DFT-r2SCAN gives VCrFeGe (space group F4̄3m) a states at the Fermi level of 0.50 per eV per atom.
DFT-r2SCAN predicts that Zr₅AgSn₃ (space group P6₃/mcm) has a states at the Fermi level of 0.69 per eV per atom.
r2SCAN+rVV10 predicts that Fe3GeTe2 (space group P63/mmc) has a states at the Fermi level of 0.38 per eV per atom.
r2SCAN+rVV10 gives Y₂SnTe (space group R3̄m) a states at the Fermi level of 0.16 per eV per atom.
DFT-r2SCAN predicts that ScIrSn (space group P-62m) has a states at the Fermi level of 0.45 per eV per atom.
DFT-r2SCAN gives CuPdSe₄ (space group P2/c) a states at the Fermi level of 0.66 per eV per atom.
DFT-r2SCAN gives Ni₂SeS (space group Cmm2) a states at the Fermi level of 1.01 per eV per atom.
DFT-r2SCAN predicts that SrCaNi₂In₄ (space group Amm2) has a states at the Fermi level of 0.44 per eV per atom.
DFT-r2SCAN predicts that HfCuGa (space group P6₃/mmc) has a states at the Fermi level of 0.62 per eV per atom.
r2SCAN+rVV10 predicts that La₈GeBi₃Te₄ (space group R3̄m) has a states at the Fermi level of 0.44 per eV per atom.
DFT-r2SCAN gives SrAu₂Zn₃ (space group C2/m) a states at the Fermi level of 0.30 per eV per atom.
DFT-r2SCAN gives VCr3Ni12 (space group P4/mmm) a states at the Fermi level of 0.86 per eV per atom.
DFT-r2SCAN gives Hf2ZnAs (space group P21/m) a states at the Fermi level of 0.43 per eV per atom.
DFT-r2SCAN gives VMnCAs (space group P3̄m1) a states at the Fermi level of 0.35 per eV per atom.
DFT-r2SCAN gives La₁₂Co₆Sb (space group Im3̄) a states at the Fermi level of 0.65 per eV per atom.
DFT-r2SCAN gives Lu₂OsAg (space group Fm3̄m) a states at the Fermi level of 0.52 per eV per atom.
DFT-r2SCAN predicts that Zr5CuPb3 (space group P63/mcm) has a states at the Fermi level of 0.68 per eV per atom.
DFT-r2SCAN predicts that Ba₃SrAu₄ (space group Im3̄m) has a states at the Fermi level of 0.76 per eV per atom.
DFT-r2SCAN gives CaInGa₂ (space group P4/mmm) a states at the Fermi level of 0.38 per eV per atom.
DFT-r2SCAN gives Mg₂Al (space group P6̄2m) a states at the Fermi level of 0.37 per eV per atom.
DFT-r2SCAN predicts that Ag8In2Sn (space group C2/m) has a states at the Fermi level of 0.26 per eV per atom.
DFT-r2SCAN gives YZrMn17 (space group P1) a states at the Fermi level of 0.55 per eV per atom.
DFT-r2SCAN gives PdAuGa₄ (space group I4₁/amd) a states at the Fermi level of 0.35 per eV per atom.
DFT-r2SCAN gives YbCr2Si2 (space group I4/mmm) a states at the Fermi level of 0.98 per eV per atom.
DFT-r2SCAN predicts that SrCa4La (space group P4/mmm) has a states at the Fermi level of 0.92 per eV per atom.
DFT-r2SCAN gives HfZnIn (space group P-6m2) a states at the Fermi level of 0.32 per eV per atom.
DFT-r2SCAN gives Mg5NiAg6 (space group Immm) a states at the Fermi level of 0.39 per eV per atom.
DFT-r2SCAN gives LaNi₂GeN (space group Cmcm) a states at the Fermi level of 0.49 per eV per atom.
DFT-r2SCAN predicts that Sr₃Cu₂Si₂ (space group C2/m) has a states at the Fermi level of 0.54 per eV per atom.
DFT-r2SCAN gives B2 ZrRu (space group Pm-3m) a states at the Fermi level of 0.23 per eV per atom.
DFT-r2SCAN predicts that YSc3Mg3 (space group P63/m) has a states at the Fermi level of 0.84 per eV per atom.
DFT-r2SCAN predicts that Y₃Cu₄Ga₄ (space group Immm) has a states at the Fermi level of 0.73 per eV per atom.